First-principles data

Crystal & System & Theory & Remark & X-ray absorption cross-section σ at O K-edge peak 1 of 3 [Mb] & Peak absorption cross section at the oxygen K edge (2nd peak out of 3) [Mb] & Maximum cross-section of the 3rd of 3 peaks in the O K-edge absorption spectrum [Mb] \\
\hline
amorphous InGaZnO4 & O atom (of a hydroxyl; neighbours Zn at 1.95 Å (which has 4 O), In at 2.11 Å (6 O), In at 2.41 Å (6 O); H at 0.979 Å; 0.98 Å from the defect) at interstitial H (charge +1; as a hydroxyl; nearest metals Zn at 2.3 Å, Zn at 2.5 Å, In at 2.5 Å, In at 2.6 Å and In at 2.8 Å), broadening of 1 eV, energy axis shifted so the ZnO peak matches experiment & LAK with a full core hole on r²SCAN geometries & not checked against measurements; a learned potential made the glass & 1.20 & 0.82 & 0.60 \\